crystal; theory; remark; adatom-surface atom exchange rate per path at 25 °C [s⁻¹]; adatom-surface atom exchange rate per path at 100 °C [s⁻¹]; adatom-surface atom exchange rate per path at 250 °C [s⁻¹]; adatom-surface atom exchange rate per path at 400 °C [s⁻¹]
Ir adatom (single) on Ir(111), top layer Ir_3Cu in composition; transition-state theory on RPBE with r2SCAN+rVV10's prefactor; "not checked against measurements; the added element's arrangement is assumed; the prefactor is assumed, and may be tenfold off"; 3e-08; 0.00031; 12; 4100